DFT results

Formula & Case & Functional & Remark & Contribution of the assigned motion to the band [%] \\
\hline
hydroxylated α-cristobalite SiO$_{2}$(101) (single silanols, 4.9 OH/nm²) & band of the bend of OH bonded to Si (mixed with the Si-O stretch of OH bonded to Si; the lower in wavenumber of 2 such; one mode per cell) at the reacting site after the step O-H* + SiMe3(OEt) → O-SiMe2(OEt)* + CH4, cell covering 1.6 square nanometres & r2SCAN+rVV10 & the product may have lower forms & 55 \\